r2SCAN+D4 predicts that HgNbVO<sub>6</sub> (Cm) has a density of 6.34 g/cm³ and an energy above competing phases of 23 meV/atom.
r2SCAN predicts that FeTiTe (F-43m) has a volume of 16.6 Å³ per atom.
r2SCAN gives CoNiBe<sub>2</sub> (Fm-3m) a phonon-limited resistivity at 300 K along the best direction in r2SCAN of 3.40 μΩ cm, a ratio of the highest to the lowest resistivity by direction in r2SCAN of 1, a phonon-limited resistivity at 77 K by Ziman's formula of 0.25 μΩ cm, a rise of the phonon-limited resistivity with temperature at 300 K in r2SCAN of 0.45 % per K, a Drude lifetime of the electrons at 300 K in r2SCAN of 39.2 fs and a plasma energy in r2SCAN of 6.06 eV.
r2SCAN+D4 gives TaNbNF7 (P21) a formation energy of -3.03 eV per atom.
r2SCAN predicts that Li2ZnSiO4 (Pmn21) has an electronic permittivity of 2.86, a lowest optical vibration at Γ of 112 cm⁻¹ and a highest vibration at Γ, with the longitudinal shift of 994 cm⁻¹.
r2SCAN predicts that Sc2BN (Cmcm) has a density of 3.85 g/cm³, an energy above competing phases of 68 meV/atom, a cohesive energy of 6.12 eV/atom and a states at Fermi level of 0.31 per eV per atom.
linear response in PBEsol predicts that IrCuBe2 (Fm-3m) has an electron-phonon coupling λ of 0.30.
r2SCAN+rVV10 predicts that TaGe<sub>2</sub> (I4/mmm) has a density of 11.32 g/cm³, an energy above competing phases of 51 meV/atom, a cohesive energy of 5.67 eV/atom and a states at Fermi level of 0.25 per eV per atom. Measurements on TaGe2 (CrSi2 type, P6222) find a density of 11.28 g/cm³ (pycnometric).
r2SCAN predicts that BaNi<sub>2</sub>Ge (Pmmn) has a largest atomic moment of 0.03 μB, a magnetisation of 0.03 T and a size of the spin polarisation at Fermi level of 12 %.
HSE06 gives CaB<sub>3</sub>C<sub>4</sub>N (Pmm2) a magnetic moment of 0.00 μB per atom.
a calculation of effective masses (r2SCAN on HSE06+D3's structure, without spin-orbit coupling) gives Na2Sn2S3 (C2/m) a mean hole mass of 0.99 mₑ, a density-of-states mass of the electrons of 3.83 mₑ, an electron mass in the lightest direction of 0.63 mₑ, an electron mass in the heaviest direction of 2.39 mₑ, an electrons' distance to the next band at their edge of 1.29 eV and a density-of-states mass of the holes of 1.87 mₑ.
PBEsol, for the best-conducting or the mean polarisation predicts that Sr<sub>4</sub>NiPd (Pmc2<sub>1</sub>) (wavelength: 633, thickness: 10) has an energy of the lowest plasmon for the best-conducting or the mean polarisation of 6.84 eV.
r2SCAN+rVV10 gives TlSrCuI4 (Pnma) a magnetic moment of 0.00 μB per atom.
r2SCAN's bands with HSE06's correction to the gap (with spin-orbit coupling) predicts that LuHI2 (R3m) (temperature: 300, carriers: holes, doping: 19) has a calculated band gap with spin-orbit coupling of 3.57 eV.
r2SCAN gives Ca<sub>2</sub>ZnP<sub>2</sub> (Cmc2<sub>1</sub>) a magnetic moment of 0.00 μB per atom.
r2SCAN gives Cs<sub>3</sub>Rh<sub>6</sub>Bi<sub>2</sub>As<sub>4</sub> (I4/mmm) a density of 7.43 g/cm³, an energy above competing phases of 3 meV/atom, a cohesive energy of 3.99 eV/atom and a states at Fermi level of 0.31 per eV per atom.